| formula | case | functional | remark | ΔE$_{ads}$ for the molecularly adsorbed state (negative = stable) [eV] |
|---|---|---|---|---|
| bare amorphous HfO$_2$ surface | HfCl4 adsorbed on a full inhibitor layer of aniline (bound by aniline → C6H6N* + H*; 1.7 per nm²), less one molecule per cell,, cell footprint 1.19 nm² | optB88-vdW//r2SCAN+rVV10 | not checked against measurements; one patch of a glass that a learned potential made; the reference layer relaxed to a lower form | -2.81 |